Computed values

At the HSE level, a Si atom (bonded to 1 O at 1.64 Å and 3 Si at 2.34 to 2.38 Å; 3.2 Å from the defect's centre; 1.0 Å into the Si from the interface) at interstitial H (charge +1; 1.7 Å into the Si from the interface) in a stack of SiO₂/Si(110) interface (remark: one small model of the interface) shows a Si IAO charge (ground state) of 0.51 e.